crystal & symmetry & system & functional & remark & result \\
\hline
diamond cubic silicon & - & pair made of a F interstitial and substitutional Zn, total magnetization (μB): 1 for q = 0, 0 for q = -1 & HISS & such barriers missed their lab check, and real ones can be far lower & electron capture barrier from Marcus theory (initial charge state 0) 0.36 eV; ΔE_b for h⁺ capture (Marcus), initial charge state -1 0.15 eV \\
ZnO (zinc oxide) & P6_3mc & wurtzite, uniaxial compression along [10-10], all other stress components relaxed & RPBE & - & true compressive stress at 0.8% compression 0.92 GPa; true compressive stress at 2% compression 2.30 GPa; true compressive stress at 4% compression 4.42 GPa; true compressive stress at 6% compression 6.38 GPa; true compressive stress at 8% compression 8.17 GPa; true compressive stress at 10% compression 9.67 GPa \\
the reaction Ni(CH2CHCH2)(Cp)* → Ni(CH2CHCH2)* + (Cp)* on Ni/Si-terminated NiSi(111) precovered with 2.6 N(CH3)2 per nm² & - & 1.16 nm² cell & optB88-vdW//rev-vdW-DF2 & the same calculation in rev-vdW-DF2 missed its lab check on clean surfaces' barriers; the barrier may be too high, as the path starts above the reactants' lowest state; the layer rearranges into a higher form than its reference, and a lower one may exist; any barrier to entering the layer is left out & apparent activation energy relative to the gas-phase reactant -0.66 eV \\
6-cation-layer brookite TiO2(111) slab in vacuum & - & bare slab, Miller indices for a 9.2 × 5.4 × 5.1 Å cell & one-shot HSE06 on r²SCAN+rVV10 orbitals and geometries & not checked against measurements & surface formation energy (mean of both faces) 0.87 J/m² \\
Ni2Al3 (10-10) surface & P-3m1 & D513 structure, 17.3 Å slab, relaxed in the 1×1 cell, cut between atomic planes 1.16 Å apart, with Al outermost on one side and Ni and Al on the other, on the side cut with Al outermost, for the Ni atom 1.05 Å below the outermost atom & r2SCAN meta-GGA & - & outward displacement from the ideal bulk position 0.04 angstrom; displacement parallel to the surface from the ideal bulk site 0.04 angstrom; net Bader charge -2.82 e; nearest Ni–Al separation 2.289 angstrom \\
Ta4N5 & I4/m & - & r2SCAN meta-GGA & - & average Bader atomic charge, Ta 2.13 e; average Bader atomic charge, N -1.70 e \\
Ru2Al3 & I4/mmm & Au migration by the vacancy mechanism, on Ru's site, paired with a vacancy of Ru, rich limits set by the pure elements or spontaneous vacancies, ignoring other compounds & r2SCAN meta-GGA & this method missed its lab check; an upper bound; diffusion in real samples may be far faster & activation energy of diffusion with equilibrium vacancies, Ru-rich 5.81 eV; activation energy of diffusion with equilibrium vacancies, Al-rich 3.90 eV \\
uptake of one C3H4O4 by [Ge(C3H2O4)(OH)3(H2O)]⁻ in water, releasing 2 H2O and forming [Ge(C3H2O4)2(OH)(H2O)]⁻ & - & ligand, in any protonation state: malonate & PBE0-D3(BJ)/SMD//B3LYP-D4 with no outer waters & not checked against measurements, and ωB97M-V/SMD's mean absolute error on binding constants is 9.3 log units & common logarithm of the reaction equilibrium constant at 25 °C 6.5 \\
wurtzite AlN & P63mc & Re on Al's site, charge +2, spin 1, about C3v symmetry, nucleus: Al with 4 N at 1.85 to 1.97 Å, 3.05 Å from the atom with the most spin, mean of 3 alike & PBEsol on HSE06 geometries & the isotropic part lacks core polarization & ²⁷Al isotropic hyperfine coupling constant 17.7 MHz; ²⁷Al anisotropic hyperfine constant b (A∥ = a + 2b) 1.51 MHz \\
the reaction Cu(dmap)2* → Cu(dmap)* + dmap* on Al-terminated θ-CuAl2(001) precovered with 1.1 dmap per nm² & - & 1.83 nm² cell, dmap: 1-dimethylamino-2-propoxide & optB88-vdW//rev-vdW-DF2 & the same calculation in rev-vdW-DF2 missed its lab check on clean surfaces' barriers; the surface itself rearranges; it binds differently on the clean surface; the clean surface's value is doubtful & change in apparent activation energy relative to the clean surface, both measured from the gas phase 0.40 eV \\
elementary step *Si3H8 → *SiH3SiH2SiH2 + *H on Si-terminated C54-TiSi2(111) in the presence of 3.7 preadsorbed N(CH3)2 per nm² & - & periodic surface cell of 1.36 square nanometres & harmonic transition-state theory on RPBE//rev-vdW-DF2 & the surface itself rearranges; the layer rearranges into a higher form than its reference, and a lower one may exist; any barrier to entering the layer is left out & log10(s_r) at 300 °C, with s_r the reactive sticking coefficient without blocking by the layer -23.5 \\
alpha-quartz silica & P3_221 & pair made of an O self-interstitial and a Zr dopant on a Si site, total magnetization (μB): 1 for q = -1, 0 for q = -2, metastable minimum for q = -2 & r2SCAN meta-GGA & other motions may carry the capture; the carrier changes its orbital on the way; one vibration describes it poorly; such barriers missed their lab check, and real ones can be far lower & ΔE_b for h⁺ capture (Marcus), initial charge state -2 0.34 eV \\
Mo substituted on the Co sublattice at the Si-terminated CoSi2(111) ‖ Ru(0001) coincidence interface & - & Γ = 1/0.86 atoms/nm², 7:13 interface supercell, twisted by 5.2°, Ru lattice strained 2% and 2% & r2SCAN meta-GGA & not checked against measurements; an idealized interface, with no sites tried inside the Ru & segregation energy from its most stable form, off the lattice sites beside an empty Co site, in bulk CoSi2 (negative if bound) (most stable site) -1.68 eV \\
fluorinated bixbyite Y2O3(111), with 3.1 bridging F per nm² & - & etch step *YF + HF(g) → *YF-F + H (on 1 O), where F is shared with Y and Y (HF splitting its H-F bond), at a site with one Y that starts bonded to O at 2.21, O at 2.27, O at 2.30, O at 2.32, O at 2.34 and F at 2.40 Å, 1.94 nm² cell & r²SCAN+rVV10 & not checked against measurements; no saddle was found & activation energy relative to the start of the reaction path 0.00 eV \\
4H-SiC(000-1), with one H on each top C atom & - & band of the C-H stretch of CH bonded to three Si (12 modes per cell), 1.0 nm² cell & r²SCAN+rVV10 & not checked against measurements & out-of-plane IR intensity per cell 35 km/mol \\
Re_2 cluster on the clean GaN(10-10) surface & - & most stable structure located, not reacted with the substrate & rev-vdW-DF2 & the same calculation in r2SCAN+rVV10 missed its lab check; rests on an intact structure that is metastable against reacting with the surface & average adatom–adatom binding energy per atom of the cluster, isolated-adatom reference (positive = attractive) 1.09 eV; detachment energy of one atom to an isolated adatom 2.18 eV; excess energy per atom relative to the bulk metal 3.31 eV; E_b = (E_slab + n E_atom − E_cluster/slab)/n 4.78 eV \\
interstitial H in amorphous In-Sn oxide (In:Sn = 1:1) & - & mean over sites & r2SCAN meta-GGA & a learned potential made the glass; not checked against measurements; some of its traps are shallow in r2SCAN, and may ionise in a larger cell & E(OH beside 2 trapped e⁻) − E(hydride) at charge -1 -1.09 eV \\
bare W(110) & - & one impact of a neutral 25 eV Xe atom, incident along the normal, on a line that passes 0.87 Å from W at the top and 0.84 Å from W 2.1 Å below the top, slab at 0 K, depths below the host's highest atom, negative above it & r²SCAN molecular dynamics & one trajectory, not a mean & kinetic energy carried by the projectile 60.8 fs into the trajectory 4.68 eV; kinetic energy carried by the projectile 89 fs into the trajectory 3.31 eV; kinetic energy carried by the projectile 137.9 fs into the trajectory 5.12 eV; kinetic energy carried by the projectile 161.4 fs into the trajectory 5.23 eV; kinetic energy carried by the projectile 184.9 fs into the trajectory 5.24 eV; kinetic energy carried by the projectile 231.8 fs into the trajectory 5.19 eV \\
c-boron arsenide & - & Na dopant on a B site, q = -2, Na relaxed into a vacancy–Na_i-like complex, phonon–electron scattering omitted, n_def = 1 × 10^20 cm^-3 & PBEsol (partly with r²SCAN force constants) + T-matrix and Boltzmann transport & the same calculation in r2SCAN missed its lab check on dopants that give free carriers; from a small supercell, whose images affect the defect strongly; rough, as a distortion around the defect is nearly unstable & average phonon-defect scattering rate at 1.5 THz 4.5 ns⁻¹; average phonon-defect scattering rate at 2 THz 170 ns⁻¹; average phonon-defect scattering rate at 3 THz 160 ns⁻¹; average phonon-defect scattering rate at 4 THz 150 ns⁻¹; average phonon-defect scattering rate at 6 THz 96 ns⁻¹; average phonon-defect scattering rate at 8 THz 91 ns⁻¹ \\
zinc-blende ZnSe & F-43m & N dopant on a Se site, 1×10²⁰ cm⁻³ of defects in the -1 charge state, neglecting phonon-carrier scattering & PBEsol (partly with r²SCAN force constants) + T-matrix and Boltzmann transport & the same calculation in r2SCAN missed its lab check on dopants that give free carriers; the defect's scattering is probably a little low & phonon thermal conductivity at 200 K 22.3 W m⁻¹ K⁻¹; phonon thermal conductivity at 400 K 11.0 W m⁻¹ K⁻¹; phonon thermal conductivity at 600 K 7.02 W m⁻¹ K⁻¹ \\
amorphous In-Ga-Zn oxide (In:Ga:Zn = 1:1:2) & - & Zn atom (bonded to 5 O; 3.73 Å from the defect) at an O vacancy holding one H (charge -1; as H on metal; the missing O was bonded to 2 In and 2 Zn; nearest metals Zn at 1.7 Å, Zn at 2.0 Å, In at 2.1 Å, In at 2.1 Å and In at 3.1 Å) & r2SCAN meta-GGA & such values missed their lab check; a learned potential made the glass; it may ionize in a larger cell; metals trap two of the electrons, and in HSE06 such forms are almost never as stable as charge +1 & ⁶⁷Zn quadrupolar coupling constant C_Q 17.0 MHz; η_Q 0.12 \\
cleavage by aqueous H3PO4 of the Ge–N bond in a GeF3-NH2 cluster modeling the oxidized surface of germanium nitride & - & 3 extra explicit H2O, [etchant] = 1 M, associative pathway & LC-ωPBE-D3(BJ)/SMD//B3LYP-D4 & this method missed its lab check; the change with temperature is unreliable & log₁₀(k_TST/s⁻¹) per bond (80 °C, [etchant] = 1 M) -1.0; log₁₀(k_TST/s⁻¹) per bond (160 °C, [etchant] = 1 M) 1.5 \\
vacuum-separated HfO2 (010) slab containing 6 cation planes and constructed from the nonpolar orthorhombic structure (space group Pbcn) & - & indexed with a = 4.9 Å, b = 5.7 Å, c = 5.2 Å, coverage of 1 H2O per 25 Å² on each surface & one-shot HSE06 on r²SCAN+rVV10 orbitals and geometries & this method missed its lab check; it may have no barrier to the lower form; sensitive to the arrangement of H; only metastable; the k-mesh can miss a band edge & E_vac − E_VBM(bulk) averaged over both surfaces 8.01 eV \\
the reaction CH2CC* → CHCC* + H* on Al-terminated D023-ZrAl3(110) & - & - & RPBE//rev-vdW-DF2 & not checked against measurements & ΔE_rxn (species adsorbed separately) 0.11 eV \\
reaction (CH3)2NNH2* → N(CH3)2* + NH2* on Ru(0001) precovered with 1.3 hfac per nm² & - & 1.59 nm² cell, hfac: hexafluoroacetylacetonate & RPBE//rev-vdW-DF2 & any barrier to entering the layer is left out & apparent activation energy relative to the gas-phase reactant -0.41 eV \\
Au (gold) & Fm-3m & Zn solute atom at an Au lattice site, coherent TB on (111), & PBEsol on rescaled r²SCAN geometries (VASP) & not checked against measurements & segregation energy at the site closest to the fault plane (negative = bound) -0.015 eV \\
amorphous indium gallium zinc oxide with an atomic ratio of In:Ga:Zn = 2:3:1 & - & O atom (bonded to 2 Ga and 1 Zn at 1.81 to 2.11 Å), undefected host, quenched structure no. 3 & r2SCAN meta-GGA & such values missed their lab check; a learned potential made the glass & NQCC C_Q for ¹⁷O -4.25 MHz; η_Q 0.71 \\
polar orthorhombic Hf0.5Zr0.5O2 (space group Pca2_1) with 3.12% of the cations replaced by Si and 3.12% by Ce & - & zero stress, single Hf15Zr15SiCeO64 SQS, single domain, axis 1 ∥ long axis, axis 3 ∥ P (fluorite reference) & HSE06 hybrid DFT & not checked against measurements & elastic stiffness constant C44 89 GPa; elastic stiffness constant C55 82 GPa; elastic stiffness constant C66 119 GPa \\
hydroxylated monoclinic ZrO2(-111), with 4.5 bridging OH per nm² & - & N atom (in C12H29N3Ta; bonded to 2 C and Ta; N-C 1.46 to 1.47 Å, N-Ta 2.02 Å) of the adsorbed product of the step O-H* + Ta(NtBu)(NEt2)3 → O-Ta(NtBu)(NEt2)2* + HNEt2, coverage 0.75 per nm² & PBEsol ΔSCF on r²SCAN+rVV10 geometries & not checked against measurements; the product may have lower forms & N 1s chemical shift referenced to N bonded to 2 C and Ta in gaseous tert-butylimidotris(diethylamido)tantalum -0.49 eV \\
reaction Rh(C2H4)2(acac)(g) + 47/4 O2(g) → Rh(s) + 9 CO2(g) + 15/2 H2O(g) & - & acac: acetylacetonate & ωB97M-V with measured sublimation enthalpies & this method missed its lab check & heat of reaction at 298 K (ΔH) -51.95 eV \\
a CuInP2S6-type monolayer of AgLaP2Se6 & - & uniform polarization reversal at fixed lattice & DFT (PBEsol) & not checked against measurements & energy barrier for polarization switching 217.22 meV per 10-atom cell \\
p(2×2)-O/Ir(111) (0.25 ML, fcc hollow) & - & surface O atom (bonded to 2 Ir, and to Ru of the adsorbate; 0.4 Å above the adsorbate-free surface's top heavy atom) beside the adsorbed product of the step Ru(EtCp)2 → Ru(EtCp)* + EtCp*, adsorbed at an areal density of 0.98/nm² & r²SCAN on r²SCAN+rVV10 geometries & the product may have lower forms & ground-state QTAIM charge of O -0.83 e; O Bader charge (core-hole state, incl. hole charge) -0.65 e \\